DFT results

Calculations on Ge substituting for As in Rb2SnAs2 (space group Ibam) (1 in 12) with HSE06 yield a substitution energy of 1.41 eV.